formula	symmetry	case	functional	avg. distance from Cu to its 12 NNs [angstrom]	avg. distance from Ag to its 12 NNs [angstrom]
Cu₃Ag₃Sn₂	P2₁/m, monoclinic	2/2 SL	r2SCAN	2.815	2.910